Computed values

[r2SCAN] cubic ScW2Mo (F-43m): bulk modulus B_0 = 213 GPa
[r2SCAN] tetragonal Ba8O7(O2) (P4/mbm): bulk modulus B_0 = 74 GPa
[r2SCAN] rhombohedral Mg2Pt3O6(OH)4 (R-3): bulk modulus B_0 = 48 GPa
[r2SCAN] RbLiO (Pnma): bulk modulus B_0 = 34 GPa
[r2SCAN+U] cubic Ca3FeAlSi3O12 (Ia-3): bulk modulus B_0 = 163 GPa
[r2SCAN] kesterite copper zinc germanium sulfide (I-4): bulk modulus B_0 = 83 GPa
[r2SCAN+rVV10] tetragonal YBi2Cu2O4 (I4/mmm): bulk modulus B_0 = 76 GPa
[r2SCAN] Ta2CrFeC3 (Cm): bulk modulus B_0 = 189 GPa
[r2SCAN] triclinic GdAg24InAl6F48 (P1): bulk modulus B_0 = 56 GPa
[r2SCAN+rVV10] rhombohedral NaSi2(AsO4)3 (R-3): bulk modulus B_0 = 90 GPa
[r2SCAN+rVV10] tetragonal MgBeS2 (I-42d): bulk modulus B_0 = 77 GPa
[r2SCAN] monoclinic Sr4Sn2RuO10 (P21/c): bulk modulus B_0 = 149 GPa
[r2SCAN] tetragonal Sc2IrO6 (P42/mnm): bulk modulus B_0 = 195 GPa
[r2SCAN] Ac4O5Te (P-3m1): bulk modulus B_0 = 94 GPa
[r2SCAN] hexagonal Ti13Nb2Al3Sb9 (P63/mcm): bulk modulus B_0 = 126 GPa
[r2SCAN+rVV10] monoclinic InSeF (C2/m): bulk modulus B_0 = 30 GPa
[r2SCAN+D4] 1T-titanium disulfide: bulk modulus B_0 = 39 GPa [experiment: bulk modulus 45.9 GPa]
[r2SCAN] orthorhombic Pd3AsS5 (P212121): bulk modulus B_0 = 57 GPa
[r2SCAN] monoclinic RbHf2SbS6 (C2/m): bulk modulus B_0 = 27 GPa
[r2SCAN+rVV10] tetragonal CsRh4ZnAs3 (P4/mmm): bulk modulus B_0 = 73 GPa
[r2SCAN] cubic MnFe3Co4 (Im-3m): bulk modulus B_0 = 203 GPa
[r2SCAN] orthorhombic Cd2As2Te (P2221): bulk modulus B_0 = 39 GPa
[r2SCAN+rVV10] orthorhombic Y3Ge4Br (Pmmn): bulk modulus B_0 = 69 GPa
[PBEsol] hexagonal Sc3Ni7B2 (P63/mmc): bulk modulus B_0 = 176 GPa
[r2SCAN] hexagonal WRu3 (P63/mmc): bulk modulus B_0 = 335 GPa
[r2SCAN] hexagonal SrCu2Si (P63/mmc): bulk modulus B_0 = 71 GPa
[r2SCAN+rVV10] tetragonal Sc15N17 (I4mm): bulk modulus B_0 = 186 GPa
[r2SCAN] AgGaAl2P2S2 (Pmc21): bulk modulus B_0 = 78 GPa
[r2SCAN+rVV10] monoclinic NaSiSe2 (P2/c): bulk modulus B_0 = 23 GPa
[r2SCAN] tetragonal Pr3Sm2Ge3 (P4/m): bulk modulus B_0 = 57 GPa
[r2SCAN] trigonal GeNb3N4 (P-3m1): bulk modulus B_0 = 239 GPa
[r2SCAN] K8Sr8PbSn7HCl38F (P1): bulk modulus B_0 = 24 GPa